Simulation summary

Compound & Space group & Method & Result \\
\hline
triclinic Ba2UOsO8 & P-1, triclinic & DFT (r2SCAN) & Ba 5p PDOS per atom integrated over occupied states 5.9; VBM-referenced center of mass of the occupied Ba 5p partial DOS -11.70 eV; U 6d PDOS per atom integrated over occupied states 1.6; VBM-referenced center of mass of the occupied U 6d partial DOS -4.32 eV; U 5f PDOS per atom integrated over occupied states 2.5; VBM-referenced center of mass of the occupied U 5f partial DOS -2.75 eV \\
monoclinic WO(Se2O5)(SeO3) & Cc, monoclinic & r²SCAN+rVV10 & W 5d PDOS per atom integrated over occupied states 3.1; VBM-referenced center of mass of the occupied W 5d partial DOS -4.58 eV; Se 4p PDOS per atom integrated over occupied states 2.1; VBM-referenced center of mass of the occupied Se 4p partial DOS -4.85 eV; O 2p PDOS per atom integrated over occupied states 4.7; VBM-referenced center of mass of the occupied O 2p partial DOS -2.79 eV \\
Pt7InB2 & C222 & DFT (r2SCAN) & Pt 5d PDOS per atom integrated over occupied states 8.9; Pt 5d-band center vs. EF (occupied states) -3.44 eV; In 5s PDOS per atom integrated over occupied states 1.1; In 5s-band center vs. EF (occupied states) -6.78 eV; In 5p PDOS per atom integrated over occupied states 2.1; In 5p-band center vs. EF (occupied states) -4.64 eV \\
orthorhombic NbNi3Au2 & Cmmm, orthorhombic & DFT (r2SCAN) & Nb 4d PDOS per atom integrated over occupied states 4.4; Nb 4d-band center vs. EF (occupied states) -3.40 eV; Ni 3d PDOS per atom integrated over occupied states 8.9; Ni 3d-band center vs. EF (occupied states) -1.93 eV; Au 5d PDOS per atom integrated over occupied states 9.6; Au 5d-band center vs. EF (occupied states) -5.27 eV \\
orthorhombic SiP2 & Pbam, orthorhombic & r²SCAN+rVV10 & Si 3p PDOS per atom integrated over occupied states 2.5; P 3p PDOS per atom integrated over occupied states 3.5; VBM-referenced center of mass of the occupied P 3p partial DOS -3.38 eV \\
orthorhombic NiPt5Al2 & Pbam, orthorhombic & DFT (r2SCAN) & Ni 3d PDOS per atom integrated over occupied states 8.7; Ni 3d-band center vs. EF (occupied states) -1.98 eV; Pt 5d PDOS per atom integrated over occupied states 9.0; Pt 5d-band center vs. EF (occupied states) -3.66 eV; Al 3p PDOS per atom integrated over occupied states 2.1; Al 3p-band center vs. EF (occupied states) -4.97 eV \\
rhombohedral Y2SeF4 & R-3m, rhombohedral & DFT (r2SCAN) & Y 4d PDOS per atom integrated over occupied states 1.2; VBM-referenced center of mass of the occupied Y 4d partial DOS -4.79 eV; Se 4p PDOS per atom integrated over occupied states 4.8; VBM-referenced center of mass of the occupied Se 4p partial DOS -1.38 eV; F 2p PDOS per atom integrated over occupied states 5.6; VBM-referenced center of mass of the occupied F 2p partial DOS -5.54 eV \\
rhombohedral Sc2GeAs & R-3m, rhombohedral & DFT (r2SCAN) & Sc 3d PDOS per atom integrated over occupied states 1.8; Sc 3d-band center vs. EF (occupied states) -1.95 eV; Ge 4s PDOS per atom integrated over occupied states 1.5; Ge 4s-band center vs. EF (occupied states) -8.03 eV; Ge 4p PDOS per atom integrated over occupied states 3.2; Ge 4p-band center vs. EF (occupied states) -1.69 eV \\
monoclinic TlAlP2O7 & P2_1/c, monoclinic & DFT (r2SCAN) & P 3p PDOS per atom integrated over occupied states 1.1; VBM-referenced center of mass of the occupied P 3p partial DOS -5.55 eV; O 2p PDOS per atom integrated over occupied states 5.0; VBM-referenced center of mass of the occupied O 2p partial DOS -3.05 eV \\
monoclinic AgPdCl6 & C2/c, monoclinic & r²SCAN+rVV10 & Ag 4d PDOS per atom integrated over occupied states 9.5; VBM-referenced center of mass of the occupied Ag 4d partial DOS -3.24 eV; Pd 4d PDOS per atom integrated over occupied states 8.2; VBM-referenced center of mass of the occupied Pd 4d partial DOS -4.24 eV; Cl 3p PDOS per atom integrated over occupied states 5.3; VBM-referenced center of mass of the occupied Cl 3p partial DOS -2.51 eV \\
TiTaN2 & P4/mmm & DFT (r2SCAN) & Ti 3d PDOS per atom integrated over occupied states 2.6; Ti 3d-band center vs. EF (occupied states) -3.75 eV; Ta 5d PDOS per atom integrated over occupied states 3.2; Ta 5d-band center vs. EF (occupied states) -5.10 eV; N 2p PDOS per atom integrated over occupied states 4.2; N 2p-band center vs. EF (occupied states) -6.39 eV \\
rhombohedral Ba6Pd2PtAg & R3, rhombohedral & DFT (r2SCAN) & Ag 4d PDOS per atom integrated over occupied states 9.9; Ag 4d-band center vs. EF (occupied states) -5.02 eV \\